| Crystal | Case | Method | Remark | Result |
|---|---|---|---|---|
| Si₀.₅Ge₀.₅(100) with OH and H coadsorbed at the Si and Ge sites, respectively, of every dimer, on alternate sides of the row | C atom (bonded to 3 H and N; one of 8 alike) of intact adsorbed Hf(NMe2)4, surface concentration Γ = 0.82 nm⁻² | PBEsol ΔSCF on r2SCAN+rVV10 geometries | not checked against measurements; one random arrangement of the alloy; at best metastable, as a reacted form is lower | core-level C 1s binding-energy shift (relative to C bonded to 3 H and N in gaseous Hf(NMe2)4, a mean over 8 such atoms) -0.53 eV |
| bare AlN(101̄0) surface | C atom (bonded to 2 F and 2 C; one of 4 alike) of intact adsorbed octafluorocyclobutane, surface concentration Γ = 1.08 nm⁻² | HSE06 ΔSCF on r2SCAN+rVV10 geometries | not checked against measurements; less sure, as electrons probably drifted into a level that the hole pulls down | core-level C 1s binding-energy shift (relative to C bonded to 2 F and 2 C in gaseous C4F8) -0.62 eV |